At the LDA level, MgScRhZn(110) in F-43m (thickness t = 4.5 Å) shows a work function of 2.8 eV. According to HSE06, a bromine substitutional on oxygen (Br_O) in ZnO in F-43m (site fraction 1/16) (remark: doubtful: it includes the strain energy of another functional's geometry) has a substitution energy of 3.3 eV. According to HISS, an indium substitutional on titanium (In_Ti) in Ti₄O₅ in I4/m (site fraction 1/16) has a density of states within about 0.4 eV of the Fermi level of 0.137 states/eV per atom. At the HSE06 level, a silicon substitutional on oxygen (Si_O) (6-fold site) in A-type La₂O₃ (x_Si = 5.56%) shows a calculated gap between filled and empty levels of 0.671 eV, a net spin moment of the cell of 2 μB and a largest spin moment on one atom of 0.489 μB. At the r²SCAN level, Hf₆AlAs₂ in P-62m shows an energy of formation of -0.7 eV per atom. At the r²SCAN level, the (001) surface of TiAu2Zn2 in Cmcm (6.5 Å film) shows a work function of 4.4 eV. At the PBEsol level, a lead substitutional on indium (Pb_In) in MoPd₆In in P4/mmm (site fraction 1/4) shows a density of states within about 0.4 eV of the Fermi level of 0.705 states/eV per atom, a spin polarisation near the Fermi level of 13.89 %, a net spin moment of the cell of 2.72 μB and a largest spin moment on one atom of 0.508 μB. At the vdW-DF3-opt2 level, Ca₃Cu₄Si₂ in C2/m shows a density of states within about 0.4 eV of the Fermi level of 0.462 states/eV per atom. According to PBEsol, KAg₂VO₄(100) in I-42m (thickness t = 8.7 Å) has an electron affinity of 4.2 eV. At the r²SCAN level, V₈Ir in I4/mmm shows a volume of 13 Å³ per atom. According to PBEsol, Ru₃Ni in P-6m2 (remark: without LO-TO splitting) has a top optical phonon of 283 cm⁻¹. According to HISS, CuAsSe₂(100) in Pna2₁ (thickness t = 3.8 Å) has an electron affinity of 4.3 eV. At the r²SCAN level, a neutral aluminum antisite on the copper site (Al_Cu) (site 2 of 3) in TaNbCu₂Al₂ in Amm2 (periodic cell with 36 atoms) shows a mean outward shift of the defect site's first shell of neighbours of 0.076 Å and a largest shift of a host atom of 0.121 Å. At the HSE06+D3(BJ) level, a selenium substitutional on sulfur (Se_S) (site 2 of 3) in As₂S₅ in C2/c (x_Se = 5%) shows a calculated widest gap near the Fermi level of 2.038 eV and a calculated gap between filled and empty levels of 2.038 eV. When undoped As2S5 (amorphous) is measured, the optical gap is 2.2 eV (optical absorption edge). According to optB88-vdW, NiCu2Zn3 in P4/mmm has a density of states within about 0.4 eV of the Fermi level of 0.340 states/eV per atom. According to r2SCAN+SOC, a gold substitutional on rhodium (Au_Rh) in VRh₂Ga in P4/mmm (site fraction 1/16) has a density of states within about 0.4 eV of the Fermi level of 0.599 states/eV per atom.